Simulation summary

aqueous [In(C6H5O7)(H2O)3], octahedral, singlet, ligand bound by 1 alcohol O and 2 carboxyl O, protonated at carboxyl O; ligand, in any protonation state: citrate; B3LYP-D4/C-PCM with no outer waters; bond length from In to the ligand's alcohol O: 2.106 Å; min. In–O bond length (ligand carboxyl O): 2.160 Å; length of the longest indium–carboxyl oxygen bond: 2.179 Å; minimum In–O(H2O) bond distance: 2.217 Å; d$_{max}$(In–OH2): 2.236 Å